formula & symmetry & functional & remark & optical index n & refractive index anisotropy (Δn) \\
\hline
trigonal Ba5 Nb4 O15 & P$\bar{3}$m1 & PBE & of the electrons alone, at long wavelengths & 2.23 & 0.144 \\